First-principles data

beta-cristobalite SiO2 in I-42d, neutral Si vacancy, 24-atom cell, O-rich by r2SCAN meta-GGA -> ΔE$_f$ 7.30 eV